Calculated properties

r2SCAN on HSE06 geometries gives palladium at the aluminum position (PdAl) in wurtzite AlN (P6$_3$mc, #186) (charge 0, spin 3/2, about C3v symmetry, nucleus: N with 3 Al at 1.86 to 1.88 Å and 1 Pd at 2.08 Å, 2.08 Å from the atom with the most spin, mean of 4 alike) (remark: in a test radical the isotropic part was over 25% off the all-electron value) an isotropic ¹⁴N hyperfine coupling a of 10.6 MHz and an axial ¹⁴N hyperfine coupling b (A∥ = a + 2b) of 4.07 MHz.